DFT results

| Compound | Symmetry | Case | Functional | Result |
|---|---|---|---|---|
| HfZr3SSe7 | #156 | - | rVV10 | Voigt–Reuss–Hill shear modulus 22.83 GPa; E_Hill 56.57 GPa; C11 110.7 GPa; C12 24.40 GPa; C13 11.70 GPa |
| CsRbTe | #129 | (001)-plane biaxial strain: +3%, cell clamped out of plane | DFT (r2SCAN) | average nearest-neighbor distance ⟨dNN⟩ 3.846 Å; minimum distance from Rb to its nearest neighbors 3.801 Å; maximum first-shell Rb–neighbour separation r_max 3.801 Å |